Calculated properties

[LAK on r2SCAN geometries] low-density amorphous InGaZnO₄ (4.75 g/cm³), O atom (bonded to 2 In and 1 Zn; 3.92 Å from the defect) at interstitial H (charge +1; as a hydroxyl; nearest metals Ga at 2.6 Å, In at 2.8 Å, Ga at 2.9 Å, Zn at 3.0 Å and Zn at 3.4 Å) (remark: such values missed their lab check; a learned potential made the glass): quadrupole coupling C_Q of ¹⁷O = 5.20 MHz